Computed values

## CrSn7O16 (space group C2)
r2SCANh results
calculated band gap: 2.0 eV

## BiHgSb (001) surface (space group C2/m)
r2SCAN+rVV10 results
surface energy: 0.3 J/m2

## Bi₄Cs₅ (space group C2/m)
r2SCAN+rVV10 results
formation energy: -0.5 eV/atom

## Co₂Zr₅ (100) surface (space group C2/c)
r2SCAN meta-GGA results
adsorption energy of OH by r2SCAN: -2.60 eV

## Hg27NS26 (space group F-43m)
HSEsol results
net magnetic moment: 0.0 μB/atom

## AlFe₂ (space group C2/m)
r2SCAN meta-GGA results
largest atomic moment: 2.66 μB
magnetisation: 1.55 T
size of the spin polarisation at Fermi level: 21 %
lead of parallel spins over the best other order: 62 meV per magnetic atom

## thortveitite-type calcium pyroarsenate (space group C2/m)
an estimate of Ce³⁺'s light (r2SCAN+U ΔSCF and a learned potential's force constants, scaled to measurement) results
remark: in a strongly distorted host
estimated energy of Ce³⁺'s 5d-4f emission: 3.55 eV

## SnMgAsP (space group I2₁2₁2₁)
r2SCAN meta-GGA results
volume: 26 Å³/atom

## PtBa (space group Fm3̄m)
r2SCAN meta-GGA results
net magnetic moment: 0.0 μB/atom

## Ni₅MnO₁₀B₂ (space group Pmc2₁)
r2SCAN+U results
formation energy: -1.8 eV/atom

## ordered Mg₀.₂Hg₀.₈Te (space group I4̄), neutral Hg-site vacancy, mercury-rich environment
r2SCAN+rVV10 results
formation energy: 1.5 eV

## CdCs₃Te₃ (space group C2/m)
DFT (PBEsol) results
mean surface energy of the equilibrium shape: 0.11 J/m²
share of the equilibrium shape on its main form of face: 49 %
flatness of the equilibrium shape: 1.63
elongation of the equilibrium shape: 1.42
sphericity of the equilibrium shape: 0.80
formation energy of a 5 nm particle: -0.796 eV per atom

## Pd₅Hf (151) surface (space group Cmmm)
r2SCAN+rVV10 results
surface energy: 2.1 J/m2

## Bi₃SbS₆ (space group Pmc2₁)
HSE06 hybrid DFT results
calculated band gap: 1.8 eV

## Nb₂Te (space group P4/nmm)
r2SCAN+rVV10 results
barrier to sliding: 6.34 meV/Å²
barrier to sliding, at the harder gap if there are two: 6.34 meV/Å²

## PbBaOTe (001) surface (space group C2/m)
r2SCAN meta-GGA results
adsorption energy of whole H2 in r2SCAN: -0.07 eV